Computed values

AsSiTi [No. 129] was studied in DFT (PBEsol), where its electron-phonon resistivity at 300 K along the direction of highest conductivity equals 14.47 μΩ·cm, its ρ_max/ρ_min over crystal directions equals 4.38, its electron-phonon resistivity at 77 K in the Ziman approximation equals 2.15 μΩ·cm, its relative temperature coefficient of the electron-phonon resistivity, d(ln ρ)/dT, at 300 K equals 0.39 % per K, its Drude relaxation time at 300 K equals 11.9 fs and its ħω_p (PBEsol) equals 4.59 eV.
Within DFT (PBEsol), Lu2STh [No. 166] is found to have an electron-phonon resistivity at 300 K along the direction of highest conductivity of 32.21 μΩ·cm, a ρ_max/ρ_min over crystal directions of 1.14, an electron-phonon resistivity at 77 K in the Ziman approximation of 7.17 μΩ·cm, a relative temperature coefficient of the electron-phonon resistivity, d(ln ρ)/dT, at 300 K of 0.34 % per K, a Drude relaxation time at 300 K of 7.7 fs and a ħω_p (PBEsol) of 4.34 eV.
Within DFT (PBEsol), LuSi [No. 63] is found to have an electron-phonon resistivity at 300 K along the direction of highest conductivity of 9.22 μΩ·cm, a ρ_max/ρ_min over crystal directions of 5.43, an electron-phonon resistivity at 77 K in the Ziman approximation of 2.54 μΩ·cm, a relative temperature coefficient of the electron-phonon resistivity, d(ln ρ)/dT, at 300 K of 0.38 % per K, a Drude relaxation time at 300 K of 15.1 fs and a ħω_p (PBEsol) of 4.18 eV.
ReTc [No. 51] was studied in DFT (PBEsol), where its electron-phonon resistivity at 300 K along the direction of highest conductivity equals 11.99 μΩ·cm, its ρ_max/ρ_min over crystal directions equals 1.38, its electron-phonon resistivity at 77 K in the Ziman approximation equals 2.25 μΩ·cm, its relative temperature coefficient of the electron-phonon resistivity, d(ln ρ)/dT, at 300 K equals 0.36 % per K, its Drude relaxation time at 300 K equals 5.6 fs and its ħω_p (PBEsol) equals 7.73 eV.
Within DFT (PBEsol), Ba3Ir4Pb4 [No. 217] is found to have an electron-phonon resistivity at 300 K along the direction of highest conductivity of 106.04 μΩ·cm, a ρ_max/ρ_min over crystal directions of 1.00, an electron-phonon resistivity at 77 K in the Ziman approximation of 22.74 μΩ·cm, a relative temperature coefficient of the electron-phonon resistivity, d(ln ρ)/dT, at 300 K of 0.34 % per K, a Drude relaxation time at 300 K of 7.0 fs and a ħω_p (PBEsol) of 2.57 eV.
Within DFT (PBEsol), Ca2N [No. 164] is found to have an electron-phonon resistivity at 300 K along the direction of highest conductivity of 6.73 μΩ·cm, a ρ_max/ρ_min over crystal directions of 15.78 and a ρ(300 K) for 8 nm × 8 nm wire of 26.7 μΩ·cm.
Nb2TcOs [Fm-3m] was studied in DFT (PBEsol), where its electron-phonon resistivity at 300 K along the direction of highest conductivity equals 28.11 μΩ·cm, its ρ_max/ρ_min over crystal directions equals 1.00, its electron-phonon resistivity at 77 K in the Ziman approximation equals 4.14 μΩ·cm, its relative temperature coefficient of the electron-phonon resistivity, d(ln ρ)/dT, at 300 K equals 0.36 % per K, its Drude relaxation time at 300 K equals 5.1 fs and its ħω_p (PBEsol) equals 5.87 eV.
Within DFT (PBEsol), As2GeLu3Ru3 [No. 189] is found to have an electron-phonon resistivity at 300 K along the direction of highest conductivity of 5.07 μΩ·cm, a ρ_max/ρ_min over crystal directions of 31.18, an electron-phonon resistivity at 77 K in the Ziman approximation of 2.49 μΩ·cm, a relative temperature coefficient of the electron-phonon resistivity, d(ln ρ)/dT, at 300 K of 0.356 % per K, a Drude relaxation time at 300 K of 23.3 fs and a ħω_p (PBEsol) of 3.83 eV.
Within r2SCAN meta-GGA, ThCr2Si2-type As2BaRu2 is found to have an electron-phonon resistivity at 300 K along the direction of highest conductivity of 24.85 μΩ·cm, a ρ_max/ρ_min over crystal directions of 1.62, a ρ_ph(77 K) from Ziman's formula with r2SCAN of 4.88 μΩ·cm, a r2SCAN phonon-limited TCR at 300 K of 0.36 % per K, a r2SCAN Drude scattering time τ at 300 K of 19.3 fs and a ħω_p (r²SCAN) of 2.98 eV.
Si6Tc2Ti [No. 139] was studied in r2SCAN meta-GGA, where its electron-phonon resistivity at 300 K along the direction of highest conductivity equals 54.28 μΩ·cm, its ρ_max/ρ_min over crystal directions equals 1.05, its ρ_ph(77 K) from Ziman's formula with r2SCAN equals 6.26 μΩ·cm, its r2SCAN phonon-limited TCR at 300 K equals 0.396 % per K, its r2SCAN Drude scattering time τ at 300 K equals 5.9 fs and its ħω_p (r²SCAN) equals 3.84 eV.
HgKNi3S2 [No. 166] was studied in DFT (PBEsol), where its electron-phonon resistivity at 300 K along the direction of highest conductivity equals 6.09 μΩ·cm, its ρ_max/ρ_min over crystal directions equals 136.32 and its ρ(300 K) for 8 nm × 8 nm wire equals 11.8 μΩ·cm.
Li2PdPtH2 [Pmmm] was studied in r2SCAN meta-GGA, where its electron-phonon resistivity at 300 K along the direction of highest conductivity equals 2.29 μΩ·cm, its ρ_max/ρ_min over crystal directions equals 2.18, its ρ_ph(77 K) from Ziman's formula with r2SCAN equals 0.43 μΩ·cm, its r2SCAN phonon-limited TCR at 300 K equals 0.521 % per K, its r2SCAN Drude scattering time τ at 300 K equals 25.3 fs and its ħω_p (r²SCAN) equals 7.46 eV.